Crystal  Space group  Case  Theory  Result
Ge3Si2C  P3m1  neutral antisite silicon on the germanium sublattice (next to 1 C), 54-atom host supercell  r²SCAN  density of electronic states g(E) within roughly 0.4 eV on either side of the Fermi level 0.088 states/eV per atom
BaAuSn3  I4mm  indium replacing gold, 1 out of 5  rev-vdW-DF2  density of electronic states g(E) within roughly 0.4 eV on either side of the Fermi level 0.358 states/eV per atom
Rh3PtAl4  Pmmm  -  PBEsol  density of electronic states g(E) within roughly 0.4 eV on either side of the Fermi level 0.299 states/eV per atom
PtAg3  Pm-3m  Mg substituting for Ag, 1 in 24  HSE06  density of electronic states g(E) within roughly 0.4 eV on either side of the Fermi level 0.207 states/eV per atom
MnIr2Al3  P4/mmm  lead replacing aluminum (8-fold site), 1 out of 12  r²SCAN  density of electronic states g(E) within roughly 0.4 eV on either side of the Fermi level 0.298 states/eV per atom; spin polarization ratio near the Fermi energy -26.88 %; total magnetization of the cell 11.26 μ_B; highest spin moment of any atom 3.089 μ_B
AlB2-type MgB2  P6/mmm  gallium replacing boron, 1 out of 48  PBEsol  density of electronic states g(E) within roughly 0.4 eV on either side of the Fermi level 0.227 states/eV per atom
YCuMnTe3  Cmcm  -  rVV10  density of electronic states g(E) within roughly 0.4 eV on either side of the Fermi level 0.314 states/eV per atom; spin polarization ratio near the Fermi energy -4.68 %; shear modulus (VRH average) 11.36 GPa; Hill Young's modulus EH 29.76 GPa; highest spin moment of any atom 4.098 μ_B; Poisson's ratio (Voigt–Reuss–Hill average) 0.310
PdZn5  P-62m  neutral palladium vacancy defect, 36-atom host supercell  r²SCAN  density of electronic states g(E) within roughly 0.4 eV on either side of the Fermi level 0.248 states/eV per atom
1T-TaS2  P-3m1  ruthenium replacing tantalum, x_Ru = 25%  HSE06  density of electronic states g(E) within roughly 0.4 eV on either side of the Fermi level 0.263 states/eV per atom
USbBi  P4/nmm  lead replacing antimony, 1 out of 8  LDA  density of electronic states g(E) within roughly 0.4 eV on either side of the Fermi level 2.332 states/eV per atom; spin polarization ratio near the Fermi energy 1.61 %; total magnetization of the cell 0.486 μ_B; highest spin moment of any atom 1.881 μ_B
Sc5Co2  C2/c  -  SOGGA  density of electronic states g(E) within roughly 0.4 eV on either side of the Fermi level 1.144 states/eV per atom
VNiGa  P-6m2  -  r²SCAN  density of electronic states g(E) within roughly 0.4 eV on either side of the Fermi level 0.938 states/eV per atom
UOs2Si2  C2/m  -  LDA  density of electronic states g(E) within roughly 0.4 eV on either side of the Fermi level 1.386 states/eV per atom; highest spin moment of any atom 1.168 μ_B
IrIn2  Fm-3m  -  optB88-vdW  density of electronic states g(E) within roughly 0.4 eV on either side of the Fermi level 0.459 states/eV per atom
Pt3Pd7  P-1  -  rMS-RPBEl  density of electronic states g(E) within roughly 0.4 eV on either side of the Fermi level 1.605 states/eV per atom
CrB-type NbB  -  -  r²SCAN+rVV10  density of electronic states g(E) within roughly 0.4 eV on either side of the Fermi level 0.228 states/eV per atom
ScTi3  Pmmn  -  r²SCAN+D3(BJ)-ATM  density of electronic states g(E) within roughly 0.4 eV on either side of the Fermi level 1.110 states/eV per atom
ordered PdIn0.75Al0.25  R3  cadmium replacing indium, 1 out of 12  SG4  density of electronic states g(E) within roughly 0.4 eV on either side of the Fermi level 0.352 states/eV per atom
alpha-FeSi2  -  sodium replacing iron, x_Na = 5.56%  PBEsol  density of electronic states g(E) within roughly 0.4 eV on either side of the Fermi level 0.416 states/eV per atom
Ga3AlN3As  Cm  indium replacing aluminum (site 1 of 2), 1 out of 4  r²SCAN  density of electronic states g(E) within roughly 0.4 eV on either side of the Fermi level 0.036 states/eV per atom
TiAl2  P2/m  -  PBEsol  density of electronic states g(E) within roughly 0.4 eV on either side of the Fermi level 0.481 states/eV per atom
Ni2As  Fm-3m  gallium replacing arsenic, x_Ga = 12.5%  HISS  density of electronic states g(E) within roughly 0.4 eV on either side of the Fermi level 0.559 states/eV per atom
Zr3TiSb2As2  P3m1  yttrium replacing zirconium (site 2 of 3), 1 out of 12  r²SCAN+SOC  density of electronic states g(E) within roughly 0.4 eV on either side of the Fermi level 0.400 states/eV per atom
TaPd2  Immm  arsenic replacing palladium, 1 out of 18  r²SCAN  density of electronic states g(E) within roughly 0.4 eV on either side of the Fermi level 0.509 states/eV per atom
Rb2NbCl6  Fm-3m  oxygen replacing chlorine, 1 out of 24  r²SCAN+D3(BJ)-ATM  density of electronic states g(E) within roughly 0.4 eV on either side of the Fermi level 0.679 states/eV per atom
Hf2Zr2TaS10  P-3m1  neutral H interstitial, 45-atom cell  MS1  density of electronic states g(E) within roughly 0.4 eV on either side of the Fermi level 0.285 states/eV per atom
Zr2TiNbN4  P4mm  neutral N vacancy (next to 1 Ti and 5 Zr), 32-atom cell  HSE06  density of electronic states g(E) within roughly 0.4 eV on either side of the Fermi level 0.327 states/eV per atom
CaV3Sb4  Fmmm  -  BLYP  density of electronic states g(E) within roughly 0.4 eV on either side of the Fermi level 0.834 states/eV per atom
Nb3S4  P63/m  lanthanum replacing niobium, x_La = 16.7%  HSE12s  density of electronic states g(E) within roughly 0.4 eV on either side of the Fermi level 0.270 states/eV per atom
ZrNb2N3  P-6m2  neutral nitrogen vacancy defect (site 2 of 3), 48-atom host supercell  HSE12s  density of electronic states g(E) within roughly 0.4 eV on either side of the Fermi level 0.301 states/eV per atom
Sn6Ge5Si  P3m1  Sb substituting for Sn (site 4 of 6), 1 in 24  LDA  density of electronic states g(E) within roughly 0.4 eV on either side of the Fermi level 0.209 states/eV per atom
delta-MoN  P63mc  -  rMS-RPBEl  density of electronic states g(E) within roughly 0.4 eV on either side of the Fermi level 0.373 states/eV per atom